r2SCAN + spin-orbit coupling gives BaS3Sn (space group C2/c) a spin-splitting energy ΔE (VB) of 0.00 meV, a coefficient α of the SOC-induced valence-band spin splitting of 0.00 eV Å, a spin splitting of the conduction band of 0.00 meV and a conduction-band spin-splitting coefficient α of 0.00 eV Å. r2SCAN + spin-orbit coupling gives LaZn3N3 (space group P63/mmc) a spin-splitting energy ΔE (VB) of 0.00 meV, a coefficient α of the SOC-induced valence-band spin splitting of 0.00 eV Å, a spin splitting of the conduction band of 0.00 meV and a conduction-band spin-splitting coefficient α of 0.00 eV Å. r2SCAN + spin-orbit coupling predicts that CsCuNa2O2 (space group Pnnm) has a spin-splitting energy ΔE (VB) of 0.00 meV, a coefficient α of the SOC-induced valence-band spin splitting of 0.00 eV Å, a spin splitting of the conduction band of 0.00 meV and a conduction-band spin-splitting coefficient α of 0.00 eV Å. r2SCAN + spin-orbit coupling predicts that C10H9N3O2 (space group P21) has a spin-splitting energy ΔE (VB) of 0.00 meV and a spin splitting of the conduction band of 0.00 meV. r2SCAN + spin-orbit coupling gives Au2CeRb2Se4 (space group C2/m) a spin-splitting energy ΔE (VB) of 0.00 meV, a coefficient α of the SOC-induced valence-band spin splitting of 0.00 eV Å, a spin splitting of the conduction band of 0.00 meV and a conduction-band spin-splitting coefficient α of 0.00 eV Å. r2SCAN + spin-orbit coupling gives Bi2Br7Cs (space group P-1) a spin-splitting energy ΔE (VB) of 0.00 meV, a coefficient α of the SOC-induced valence-band spin splitting of 0.00 eV Å, a spin splitting of the conduction band of 0.00 meV and a conduction-band spin-splitting coefficient α of 0.00 eV Å. r2SCAN + spin-orbit coupling predicts that C7H12Ag3N3O6S (space group P-1) has a spin-splitting energy ΔE (VB) of 0.00 meV, a coefficient α of the SOC-induced valence-band spin splitting of 0.00 eV Å, a spin splitting of the conduction band of 0.00 meV and a conduction-band spin-splitting coefficient α of 0.00 eV Å. r2SCAN + spin-orbit coupling predicts that PZn (space group Pbca) has a spin-splitting energy ΔE (VB) of 0.00 meV, a coefficient α of the SOC-induced valence-band spin splitting of 0.00 eV Å, a spin splitting of the conduction band of 0.00 meV and a conduction-band spin-splitting coefficient α of 0.00 eV Å.